{"compound": "Ir3 Ru3 W2", "space_group": "Amm2", "method": "PET-OMAD-S (machine-learned potential)", "bulk modulus K [GPa]": 337}
{"compound": "Cd1 Pb2 Se4 Sn1", "space_group": "Pm", "method": "DFT-PBEsol", "remark": "doubtful", "average electronic part of the relative permittivity": 11.17, "n∞ (orientational average)": 3.342}
{"compound": "Li2 Y1 Zr1", "space_group": "Fm-3m", "method": "HISS", "electronic DOS in a window of about ±0.2 eV centered on the Fermi energy [states/eV per atom]": 1.050, "Fermi-surface average of vF [10⁵ m/s]": 2.966}
{"compound": "CsCl-type RuSi", "space_group": "Pm-3m", "system": "-3.6% uniaxial strain along [111]", "method": "vdW-DF-cx", "atomic volume [A^3/atom]": 12.4}
{"compound": "Al3 Cu3 S5 Se1", "space_group": "P31m", "method": "DFT-r2SCAN", "atomic volume [A^3/atom]": 19.0}
{"compound": "Ba2 Cl6 Sr1", "space_group": "P-62m", "system": "[1-100]–[0001] shear strain: +3%", "method": "DFT-r2SCAN", "calculated band gap [eV]": 4.88}
{"compound": "Hg1 I4 In2 Sn1", "space_group": "C2/m", "method": "r2SCAN+SOC", "CBM effective mass [mₑ]": 0.30}
{"compound": "Al3 As2 Bi2 Ga1", "space_group": "Cm", "method": "DFT-PBEsol", "G_VRH [GPa]": 27.51, "isotropic Young's modulus in the Voigt–Reuss–Hill (VRH) scheme [GPa]": 70.50, "maximum zone-centre vibrational frequency of the computational cell [cm^-1]": 342.3, "Poisson's ratio (Voigt–Reuss–Hill average)": 0.281, "polycrystalline P-wave velocity [km/s]": 4.051, "vt (polycrystal) [km/s]": 2.235}
{"compound": "Zr2Co2Sn", "space_group": "Cmmm", "method": "PBEsol+DMFT", "maximum long-time d-shell magnetic moment in the paramagnetic phase [μB]": 0.171, "maximum equal-time d-shell moment [μB]": 1.422, "quasiparticle mass enhancement 1/Z": 1.220}
{"compound": "Pt1 S3 Se3 Sn2", "space_group": "P3m1", "method": "HSE06+D3(BJ)", "calculated minimum direct energy gap [eV]": 1.979}
{"compound": "Cu2 Rh1 Sc1", "space_group": "I4/mmm", "method": "DFT-HSE06", "electronic DOS in a window of about ±0.2 eV centered on the Fermi energy [states/eV per atom]": 0.253, "Fermi-surface average of vF [10⁵ m/s]": 6.011}
{"compound": "Cs1 F6 Hg1 Na1", "space_group": "P3m1", "method": "DFT-r2SCAN", "remark": "doubtful: two programs disagree under PBEsol", "length of lattice vector c [Å]": 5.505, "mean Na-site bond distance (CN = 12) [Å]": 2.970}
{"compound": "LaBiO2Te", "space_group": "I4mm", "method": "DFT-PBEsol", "atomic volume [A^3/atom]": 20.6}
{"compound": "Co1 Hf1 P1", "space_group": "P-62m", "method": "TPSS", "electronic DOS in a window of about ±0.2 eV centered on the Fermi energy [states/eV per atom]": 0.593}
{"compound": "Ag1 Au1 O2", "space_group": "Pmmm", "method": "WC", "atomic volume [A^3/atom]": 14.8}
{"compound": "Ti5Cu3", "space_group": "P-4m2", "method": "HISS", "magnetic moment [μB/atom]": 0.73}
{"compound": "F1 Ir1 S1", "space_group": "P3m1", "method": "r2SCAN+rVV10", "remark": "without LO-TO splitting", "top zone-centre optical mode [cm^-1]": 473}
{"compound": "Fe4Al3GaGe4", "space_group": "I4mm", "method": "SevenNet-l3i5 (machine-learned potential)", "ΔEf [eV per atom]": -0.24}
{"compound": "Ca1 F6 Pb2", "space_group": "Immm", "system": "at the lattice parameters of SrPb2F6", "method": "DFT-r2SCAN", "remark": "without LO-TO splitting", "top zone-centre optical mode [cm^-1]": 315}
{"compound": "In8 Mg1", "space_group": "I4/mmm", "method": "DFT-PBEsol", "remark": "without LO-TO splitting", "top zone-centre optical mode [cm^-1]": 156}
{"compound": "Sc2O2BrI", "space_group": "P4mm", "method": "PET-OMat-S+D3(BJ) (machine-learned potential)", "atomic volume [A^3/atom]": 19.2}
{"compound": "Mg3 S2 Te2 Zn1", "space_group": "Pmm2", "method": "DFT-r2SCAN", "calculated band gap [eV]": 2.30}
{"compound": "In1 Zr2", "space_group": "P6_3/mmc", "method": "DFT-PBEsol", "elastic modulus C33 [GPa]": 210.8, "elastic modulus C44 [GPa]": 47.24, "Poisson's ratio (Voigt–Reuss–Hill average)": 0.297, "polycrystalline P-wave velocity [km/s]": 4.811, "vt (polycrystal) [km/s]": 2.585, "Debye temperature from elastic constants [K]": 308.4}
{"compound": "calcium magnesium oxide", "space_group": "P4/nmm", "method": "rigid-ion Morse (force field)", "atomic volume [A^3/atom]": 13.0}